DFT results

N12 predicts that neutral antisite Sn on the Cd sublattice (Sn$_\text{Cd}$) in Na$_{2}$CdSnO$_{4}$ (P2/m, no. 10) (32-atom supercell, elemental reference states) (remark: doubtful: it includes the strain energy of another functional's geometry) has a defect formation energy of 0.76 eV.
SevenNet-0 (machine-learned potential) gives a neutral Ru-on-Ta antisite in TaRuRh2 (P4/mmm) (32-atom cell, from the pure elements) a defect formation energy of 2.40 eV.
SevenNet-l3i5 (machine-learned potential) predicts that a neutral missing U atom (v$_\text{U}$) in CsUAgSe$_{3}$ (Cmcm, no. 63) (36-atom supercell, elemental reference states) has a defect formation energy of 2.84 eV.
SOGGA predicts that a neutral missing O atom (v$_\text{O}$) in Sc$_{8}$C$_{3}$O (R$\bar{3}$m, no. 166) (48-atom supercell, elemental reference states) (remark: doubtful: it includes the strain energy of another functional's geometry) has a defect formation energy of 6.64 eV.
TM predicts that a neutral Y interstitial in CaY3Ag4 (P4/mmm) (32-atom cell, from the pure elements) (remark: doubtful: it includes the strain energy of another functional's geometry) has a defect formation energy of 2.99 eV.
hybrid DFT (HSE06) predicts that a neutral missing S atom (v$_\text{S}$) (6-fold site) in a sheet of CaBi$_{2}$S$_{4}$ (28-atom supercell, elemental reference states) has a defect formation energy of 3.08 eV.
MACE-MPA-0 (machine-learned potential) gives a neutral Te interstitial (Te$_\text{i}$) in MgCd$_{5}$Te$_{6}$ (R3, no. 146) (24-atom supercell, elemental reference states) a defect formation energy of 1.36 eV.
r²SCAN+SOC gives a neutral missing Ta atom (v$_\text{Ta}$) in TaPd$_{6}$Bi (P4/mmm, no. 123) (32-atom supercell, elemental reference states) (remark: doubtful: it includes the strain energy of another functional's geometry) a defect formation energy of 1.85 eV.
DFT (PBEsol) predicts that a neutral missing W atom (v$_\text{W}$) (site 1 of 3) in TaNb$_{2}$W$_{3}$C$_{3}$ (P3m1, no. 156) (36-atom supercell, elemental reference states) has a defect formation energy of 3.88 eV.
DFT (r2SCAN) gives a neutral Ge interstitial (Ge$_\text{i}$) in ScGe (Pnma, no. 62) (32-site supercell, μ_Sc at the Sc-rich limit) a defect formation energy of 5.17 eV.
DFT (r2SCAN) predicts that neutral antisite Co on the Si sublattice (Co$_\text{Si}$) (site 1 of 5) in CoNi$_{4}$Si$_{10}$ (C2/m, no. 12) (45-atom supercell, elemental reference states) has a defect formation energy of 0.33 eV.
LAK predicts that a neutral missing Rh atom (v$_\text{Rh}$) in Ca$_{2}$RhZn$_{3}$ (R$\bar{3}$m, no. 166) (24-atom supercell, elemental reference states) (remark: doubtful: it includes the strain energy of another functional's geometry) has a defect formation energy of 2.15 eV.